Computed values

Compound & Symmetry & System & Theory & Remark & Static k value \\
\hline
FrK3F4 & Cmmm & - & DFT (PBEsol) & - & 9.6 \\
Al₄NP₂As & Pmm2, No. 25 & +0.5% strain applied along the [001] axis & DFT (r2SCAN) & doubtful & 11.3 \\
ordered Mg₀.₅Cd₀.₂₅Zn₀.₂₅Te & P4̄m2, No. 115 & +1% (110) biaxial strain & LDA+U & - & 9.6 \\
YScCu₂O₂Te₂ & P4mm, No. 99 & - & DFT (PBEsol) & doubtful & 25.5 \\